Calculated properties

Within r²SCAN+D3(BJ), Nb₃VSe₁₀ (space group Pm) (+2% (001) biaxial strain) is found to have a cell parameter a of 8.299 Å, a lattice constant b of 5.007 Å, a c lattice constant of 8.734 Å, a volumetric mass density of 5.124 g cm⁻³, an avg. NN distance rNN of 2.382 Å and a minimum distance from Nb to its nearest neighbors of 2.276 Å.
Sc3BiN2 (space group P63/mmc) was studied in PET-OMat-S (machine-learned potential), where its B0 equals 117 GPa.
lutetium monogermanide (space group Cmcm) was studied in HSE06, where its V/N equals 21.3 Å3/atom.
Within HSE06, Pt₅ZnAl₂ (space group Cmmm) (cell parameters taken from Ni₅ZnAl₂) is found to have a computed band-gap energy of 0.00 eV.
Within N12, ZrAgZn (space group P-62m) is found to have a V/N of 18.1 Å3/atom.
Within PET-OMat-S (machine-learned potential), ZnNi₅ (space group Cmmm) (-3% uniaxial strain parallel to [100]) is found to have an energy relative to the unstrained structure of 3.827 meV/atom and a uniaxial tensile stress (negative in compression) of -3.459 GPa.
Within r²SCAN+rVV10, W₂Se₃Te (space group R3m) is found to have a B0 of 48 GPa.
Within MS-B86bl, Ca₅Au₄Al (space group P4/mmm) (remark: doubtful: it includes the strain energy of another functional's geometry) is found to have a formation energy per atom of -0.61 eV atom⁻¹.
ZrPtS₃Se (space group Pm) was studied in r²SCAN+rVV10, where its G_VRH equals 22.58 GPa, its isotropic Young's modulus in the Voigt–Reuss–Hill (VRH) scheme equals 56.68 GPa and its Poisson's ratio from the Hill-averaged bulk and shear moduli equals 0.255.
FeNi₂Se₄ (space group C2/m) (parallel spin configuration) was studied in LDA, where its density of states within about 0.4 eV of the Fermi energy equals 0.829 states/eV per atom, its spin polarization near the Fermi level equals -7.98 % and its largest local magnetic moment (spin contribution) equals 0.378 μB.
Fe13Ni (space group Amm2) (-1.5% biaxial strain in the (100) plane) was studied in PBEsol (remark: doubtful), where its V/N equals 9.7 Å3/atom.
Within HSE12, La₄HF₃Cl₈ (space group Imm2) is found to have a computed band-gap energy of 5.87 eV.
Within TPSS, TaNb₃AsP₃ (space group Cm) (remark: doubtful: it includes the strain energy of another functional's geometry) is found to have a formation energy per atom of -0.93 eV atom⁻¹.
Within SevenNet-l3i5 (machine-learned potential), NaCu₂VS₄ (space group P4̄2m) (+1.2% uniaxial strain parallel to [110]) is found to have a V/N of 24.7 Å3/atom.
Within r²SCAN+rVV10, Pd4AuAgSn4 (space group Pm) is found to have a computed band-gap energy of 0.00 eV.
Within r2SCAN, Ti₂V₂C₃ (space group C2/m) (-0.75% (001) biaxial strain) is found to have a density of states within about 0.2 eV of the Fermi energy of 0.390 states/eV per atom, an energy relative to the unstrained structure of 1.935 meV/atom and a half-trace of the in-plane stress tensor (compression negative) of -3.669 GPa.
Within r²SCAN+D3(BJ), LiAg₂PCl₆ (space group R3) is found to have a cell parameter a of 6.971 Å, a c lattice constant of 22.36 Å, a volumetric mass density of 2.469 g cm⁻³ and an avg. NN distance rNN of 2.192 Å.
NaBiTi2O6 (space group C2/c) was studied in HISS, where its V/N equals 15.7 Å3/atom.
Within r2SCAN, TaCu₃ (space group Pmmn) is found to have a formation energy per atom of 0.11 eV atom⁻¹.
Fe₃Ir₂Ni₅ (space group P3m1) (uniaxial strain ∥ [0001]: +3%, transverse dimensions constant) was studied in PBEsol, where its avg. NN distance rNN equals 2.515 Å, its minimum distance from Ni to its nearest neighbors equals 2.481 Å and its longest Ni–X distance (X = first-shell neighbor) equals 2.614 Å.
CoAu₂Al₂ (space group I4/mmm) was studied in EAM (force field) (remark: without LO-TO splitting), where its highest-frequency Γ mode without LO–TO splitting equals 246 cm⁻¹.
Cd5HgS3Te3 (space group Cm) (-1.6% biaxial strain in the (001) plane) was studied in Stillinger-Weber (force field), where its V/N equals 28.6 Å3/atom.
Cs₃NaS₄ (space group Immm) was studied in AM05, where its computed Eg^dir equals 1.695 eV.
Within PBEsol, a sheet of Sn3S4Se2 (+1.5% biaxial strain in its plane) is found to have a harmonic average of the effective mass of holes over crystal directions of 0.413 m_0, an energy relative to the unstrained structure of 4.523 meV/atom and a mean in-plane stress (σxx + σyy)/2 (negative in compression) of 1.223 N/m.
Within vdW-DF-cx, BaLaMn₂S₅ (space group P4/mmm) (remark: doubtful: it includes the strain energy of another functional's geometry) is found to have a formation energy per atom of -1.57 eV atom⁻¹.
Within r2SCAN, Ag₂BiGaSe₄ (space group C2/m) (cell parameters taken from Ag₂BiInSe₄) is found to have a density of states within about 0.2 eV of the Fermi energy of 0.140 states/eV per atom.
In the lab, PbTe (halite, Fm-3m) shows a hole mass of 0.14 m_e (density-of-states). lead(II) telluride (space group Cmcm) was studied in GLLB-SC, where its harmonic average of the effective mass of holes over crystal directions equals 0.200 m_0.
TaPd₉Ga₂ (space group I4/mmm) (I4/mmm configuration, 67% heteroatomic pairs) was studied in PBEsol, where its formation energy per atom equals -0.52 eV atom⁻¹.
Within PET-OMAD-S (machine-learned potential), Y₃Rh₂CuIn₃ (space group P6̄2m) is found to have an elastic stiffness constant C44 of 52.29 GPa, a Poisson's ratio from the Hill-averaged bulk and shear moduli of 0.326, a polycrystalline longitudinal elastic wave velocity vl of 4.223 km s⁻¹, a speed of sound (shear waves, polycrystal) of 2.146 km s⁻¹ and a Debye temperature from elastic constants of 262.3 K.
Within PBEsol+D3(BJ), MgAg₂GeSe₄ (space group I4̄2m) (remark: doubtful: the gap is so narrow that the bands may be crossed or inverted) is found to have a computed Eg^dir of 0.085 eV.
Cd₄S₃Se (space group Pmn2₁) was studied in HSE06, where its formation energy per atom equals -0.75 eV atom⁻¹.
Within Stillinger-Weber (force field), CdHg₂ZnTe₄ (space group I4̄) is found to have a V/N of 32.4 Å3/atom.